First-principles data

Compound  Space group  System  Functional  Remark  Result
alpha-alumina  -  La dopant on an Al site neighboring a Ge dopant on an Al site, most stable geometry for each charge state  DD-r2SCAN  not checked against measurements  V_rel (q = +1, EF = VBM) 18.9 Å^3; Ω_rel for q = +1 with EF at the conduction-band minimum 26.9 Å^3; biaxial strain coefficient of the formation energy ((001) plane, tensile strain positive) in charge state +1, Fermi energy at the valence-band maximum -592 meV/%; strain derivative of the defect formation energy under uniaxial tension along [100], charge state +1, Fermi level at the VBM -209 meV/%
cubic diamond (carbon)  -  Sn on a lattice site neighboring O on a lattice site, most stable geometry for each charge state  HSE  -  V_rel (q = -1, EF = VBM) 19.1 Å^3; Ω_rel for q = -1 with EF at the conduction-band minimum 18.3 Å^3; biaxial strain coefficient of the defect formation energy ((001) plane, tensile positive), lowest value over all orientations, charge state -1, Fermi energy at the valence-band edge -1070 meV/%; maximum dE_f/dε over defect orientations for biaxial tensile strain in the (001) plane, q = -1, EF at the VBM -850 meV/%; lowest slope of formation energy vs. tensile strain among defect orientations, uniaxial stress along [110], charge -1, Fermi level at the valence band maximum -705 meV/%; maximum strain derivative of the defect formation energy over orientations, uniaxial tension along [110], charge state -1, Fermi level at the VBM -186 meV/%
gallium nitride  -  Cd dopant on a Ga site neighboring a B dopant on a Ga site, most stable geometry for each charge state  HSE  not checked against measurements  relaxation volume in charge state 0 -4.5 Å^3; slope of the defect formation energy versus biaxial strain in the (001) plane (tensile positive) for charge state 0 87 meV/%; lowest slope of formation energy vs. tensile strain among defect orientations, uniaxial stress along [100], charge 0 12 meV/%; rate of change of the formation energy with uniaxial-stress tensile strain along [100], q = 0, highest value over orientations 57 meV/%
4H-silicon carbide  -  Ga dopant on a Si site neighboring a F dopant on a C site, most stable geometry for each charge state  DD-r2SCAN  not checked against measurements  relaxation volume in charge state 0 8.2 Å^3; slope of the defect formation energy versus biaxial strain in the (001) plane (tensile positive) for charge state 0 -70 meV/%; lowest slope of formation energy vs. tensile strain among defect orientations, uniaxial stress along [100], charge 0 -71 meV/%; rate of change of the formation energy with uniaxial-stress tensile strain along [100], q = 0, highest value over orientations 59 meV/%
lithium aluminide  No. 227  rearranged defect that started as Cl on the Al site  r²SCAN  a host atom left its site as it relaxed  relaxation volume V_rel calculated with a supercell of 256 lattice sites 20.7 Å^3; nearest defect atom–Li distance 2.29 Å; relaxation displacement of the Cl defect atom away from the site where it began 1.25 Å
monoclinic zirconia  No. 14  Ti dopant on a Zr site neighboring a F dopant on an O site, most stable geometry for each charge state  HSE  not checked against measurements  V_rel (q = +1, EF = VBM) -5.0 Å^3; Ω_rel for q = +1 with EF at the conduction-band minimum -5.6 Å^3; biaxial strain coefficient of the formation energy ((001) plane, tensile strain positive) in charge state +1, Fermi energy at the valence-band maximum 126 meV/%; strain derivative of the defect formation energy under uniaxial tension along [100], charge state +1, Fermi level at the VBM 52 meV/%
MgO  Fm-3m  N on O's site next to Na on Mg's site, in its lowest form at each charge  HSE  not checked against measurements  relaxation volume in charge state 0 8.3 Å^3
Nb3Al  Pm-3n  added Nb atom, having taken the site of one Al, which it pushed off  r²SCAN  the lattice has imaginary phonons in one or more functionals; may depend on the cell's size  relaxation volume V_rel calculated with a supercell of 216 lattice sites 24.3 Å^3; nearest defect atom–Al distance 2.67 Å; Bader charge of the Nb defect atom -0.16 e
gallium arsenide  -  Ga-site vacancy neighboring a Fe dopant on a Ga site, in the lowest-energy configuration along its migration path  r²SCAN  this method missed its lab check  V_rel (q = -3, EF = VBM) -13.6 Å^3; Ω_rel for q = -3 with EF at the conduction-band minimum -66.8 Å^3
beta-Ga2O3  C2/m  Si on Ga's site next to Zn on Ga's site, in its lowest form at each charge  HSE  not checked against measurements  V_rel (q = +1, EF = VBM) -0.5 Å^3; Ω_rel for q = +1 with EF at the conduction-band minimum 6.9 Å^3
WSi2  I4/mmm  S migration by the interstitial mechanism, at the highest saddle for diffusion within the (001) plane, S next to 2 Si and 3 W  r²SCAN  rough, from a coarse k-mesh  relaxation volume 24.7 Å^3
wurtzite BeO  P63mc  Li on Be's site next to Li on Be's site, in its lowest form at each charge  HSE  not checked against measurements  V_rel (q = -1, EF = VBM) 10.1 Å^3; Ω_rel for q = -1 with EF at the conduction-band minimum 2.1 Å^3; biaxial strain coefficient of the formation energy ((001) plane, tensile strain positive) in charge state -1, Fermi energy at the valence-band maximum -355 meV/%; lowest slope of formation energy vs. tensile strain among defect orientations, uniaxial stress along [100], charge -1, Fermi level at the valence band maximum -138 meV/%; maximum strain derivative of the defect formation energy over orientations, uniaxial tension along [100], charge state -1, Fermi level at the VBM -131 meV/%